Computed values

[HSE06+D3] Bi4STeSe4 (Cm): atomic volume = 29.7 Å^3/atom
[HSE12s] Sc3Te2S2 (110) surface (C2/m), 10.7 Å thin film: workfunction = 4.11 eV
[r2SCAN] Ni5Pt2Co2 (001) surface (C2/m), 10.8 Å thin film: density of electronic states g(E) within roughly 0.2 eV on either side of the Fermi level = 0.953 states/eV per atom, spin polarization near EF = -69.03 %, largest single-site spin moment (m_max) = 2.229 μ_B
[PET-OMAD-S (machine-learned potential)] MoTi3C3 (001) surface (Cmcm), 4.3 Å thin film: surface energy γ = 2.08 J m⁻²